Computed values

crystal  symmetry  system  functional  cell volume per atom [Å3/atom]
Bi₁₂In₁₉GaO₄₈  C2, monoclinic  no spin  r²SCANh  14.6
Pt₂FeAl  P4/mmm, tetragonal  -  r2SCAN meta-GGA  14.1
AcGe₂  I4₁/amd, tetragonal  -  r2SCAN meta-GGA  26.2
K₂V₂Mo₂SiO₁₂  P2₁2₁2₁, orthorhombic  -  r²SCAN+rVV10  13.6